Calculated properties

InSc3 [Pm-3m] by DFT-PBE (remark: doubtful: it includes the strain energy of another functional's geometry) -> formation energy from the elements -0.3 eV/atom
F6Rb2Zr [P-3m1] by DFT-HSE06 -> calculated energy gap 9.3 eV
Al2AsGa2N3 [Cm] by DFT (LDA) -> lattice parameter along the a axis 12.30 Å, lattice constant b 3.316 Å, unit-cell parameter c 5.734 Å, conventional-cell β 116.6 degrees
MgN2Sn [R3m], (11-20) surface plane, film thickness 5.1 Å by MACE-MPA-0 (machine-learned potential) -> surface energy per unit area 1.4 J/m2